r2SCAN+rVV10 predicts that 3R-TaSe2 [R3m] has a crystal density of 8.39 g/cm³. When TaSe2 (R3m) is measured, the density is 8.6 g/cm³ (3R).
r²SCAN gives SrCo2AsN [Cmcm] a crystal density of 6.61 g/cm³, an energy above the convex hull of competing phases of 36 meV atom⁻¹, a cohesive energy per atom of 4.28 eV per atom and a density of states at the Fermi level of 0.50 per eV per atom.